Calculated properties

MnAu2 [Cmmm] / DFT-PBE / density 13.92 g/cm³ / energy above competing phases 109 meV/atom / cohesive energy 3.32 eV/atom / states at Fermi level 0.50 per eV per atom [experiment: MnAu2 (body-centred tetragonal, I4/mmm): density = 15.33 g/cm³ (powder, Debye-Scherrer X-ray diffraction)]